unsupported 4-cation-layer (100) slab cleaved from ferroelectric o-HfO$_{2}$ (Pca21), polar c axis, bare surfaces by r2SCAN+rVV10 (remark: not checked against measurements) → ECN of cation layer 1 from each surface, averaged over the two sides 4.8, ECN of cation layer 2 from each surface, averaged over the two sides 5.9